* V3TiS8 (Immm, No. 71): DFT-LDA (remark: doubtful: it includes the strain energy of another functional's geometry) energy of mixing from TiS2 and VS2 in the P42/mnm structure 10.23 meV/atom